r2SCAN with independent particles and HSE06's gap, at 800 nm run on Cu2AlBSe4 [I-4], gap: HSE06, wavelength: 800, thickness: 500 finished: refractive index n at 800 nm (below the direct band gap) = 2.749, birefringence at 800 nm (if below the direct band gap) = 0.012
r2SCAN with independent particles and G0W0's gap, at 800 nm run on Ba2Nb2O7 [P-1], gap: G0W0, wavelength: 800, thickness: 500 finished: refractive index n at 800 nm (below the direct band gap) = 1.83, birefringence at 800 nm (if below the direct band gap) = 0.039